[r2SCAN+U] MnP2O7 (P63/m): shear modulus = 59.3 GPa, Young's modulus = 143 GPa, Poisson ratio = 0.21, density = 3.10 g/cm³, hydrostatic bulk modulus = 71.5 GPa, universal anisotropy index = 0.77
[DFT-r2SCAN] La5V3O7S6 (Pmmn, #59): electrons per atom (filled shells, O 2p) = 4.7, band centre from the Fermi level (filled shells, O 2p) = -4.52 eV, electrons per atom (filled shells, S 3p) = 4.7, band centre from the Fermi level (filled shells, S 3p) = -3.38 eV